Calculated properties

With DFT-r2SCAN, we obtain for a Zn atom (bonded to 4 O; 3.44 Å from the defect) at interstitial H (charge -1; as H on metal; nearest metals Zn at 1.6 Å, Zn at 1.7 Å, In at 3.3 Å, Zn at 3.4 Å and Zn at 3.4 Å) in InGaZnO4 in a low-density amorphous state at 5.24 g/cm³ (remark: such values missed their lab check; a learned potential made the glass; usually not the lowest form at this charge) a nuclear quadrupole coupling constant C_Q of ⁶⁷Zn of -18.2 MHz and an asymmetry parameter η of the electric field gradient tensor of 0.65.